Computed values

GGA-PBEsol gives GaSnBi (I4mm, No. 107) (under biaxial strain of -0.5% in the (100) plane) a density of states within about 0.2 eV of the Fermi level of 0.499 states/eV per atom, a mean Fermi velocity of 11.25 10⁵ m/s, an energy relative to the unstrained cell of 0.179 meV/atom and a mean in-plane stress, positive in tension of -0.233 GPa.
vdW-DF-cx+U gives La2Zn2Cu (C2/m, No. 12) a density of states within about 0.2 eV of the Fermi level of 0.799 states/eV per atom.
GGA-PBEsol gives SrPbW2S8 (I-4, No. 82) (remark: doubtful) a mean electron mass of 1.54 electron masses.
BEEF-vdW predicts that MoNbSe2Te2 (P3m1, No. 156) has an energy of formation of -0.4 eV per atom.
G0W0+BSE predicts that LiScHf2O6 (R3, No. 146) (in the unit cell of LiScPb2O6) has a binding energy of the lowest direct exciton of 0.963 eV, an energy of the lowest bright exciton of 5.825 eV and a refractive index at 589 nm with excitons of 2.075.
HSE gives VRu2Zn (Fm-3m, No. 225) a volume of 13 Å³ per atom.
HSE gives AlB2N2P (P3m1, No. 156) a theoretical band gap of 1.0 eV.
GGA-PBEsol predicts that SrO (Pm-3m, No. 221) (external pressure of 20 GPa) has a hole mass (harmonic mean over directions) of 0.730 m_e.